{"formula": "sapphire (Al2O3)", "case": "Be_Al center, charge +2, spin 3/2, about C3 symmetry, nucleus: Al with 6 O at 1.85 to 1.97 Å, 1.92 Å from the atom with the most spin, mean of 3 alike", "xc": "DFT-HSE06", "remark": "the isotropic part lacks core polarization", "smallest-magnitude principal value of the ²⁷Al hyperfine tensor [MHz]": -4.72, "²⁷Al principal hyperfine constant A_ii (middle in magnitude) [MHz]": -5.84, "²⁷Al principal hyperfine constant A_ii (largest in magnitude) [MHz]": -6.12}
{"formula": "wurtzite AlN", "sg": "No. 186", "case": "S_N center, charge 0, spin 1/2, about Cs symmetry, nucleus: Al with 4 N at 1.86 to 1.90 Å, 4.99 Å from the atom with the most spin, mean of 2 alike", "xc": "DFT-HSE06", "remark": "the isotropic part lacks core polarization", "smallest-magnitude principal value of the ²⁷Al hyperfine tensor [MHz]": 37.4, "²⁷Al principal hyperfine constant A_ii (middle in magnitude) [MHz]": 37.5, "²⁷Al principal hyperfine constant A_ii (largest in magnitude) [MHz]": 41.9}